formula	space group	system	functional	result
MgP3	R-3m	on the lattice of AlP3	r²SCAN	density of states within about 0.2 eV of the Fermi level 0.323 states/eV per atom
cubic Co4 Nb1 Ni1	F$\bar{4}$3m, cubic	-	r²SCAN	density of states within about 0.2 eV of the Fermi level 1.150 states/eV per atom; spin polarisation near the Fermi level -58.00 %; largest spin moment on one atom 1.780 μB